Calculated properties

A surface Si atom (bonded to 3 N, and to O of the adsorbate; 0.3 Å below the adsorbate-free surface's top heavy atom; Si-N 1.70 to 1.76 Å, Si-adsorbate O 1.65 Å) beside intact adsorbed Si(OEt)4 on clean (0001) surface of β-Si3N4 (coverage = 0.67/nm2) was studied in PBEsol ΔSCF on r2SCAN+rVV10 geometries (remark: its lab check passed, but had no case like this; the surface is metastable, as it has a lower form; partly dissociated, with a bond stretched by over 18%), where its BE(Si 2p3/2) relative to E_vac of the surface prior to adsorption (single-line experimental calibration) equals 107.65 eV and its ΔBE(Si 2p3/2) vs. the substrate peak equals 0.93 eV.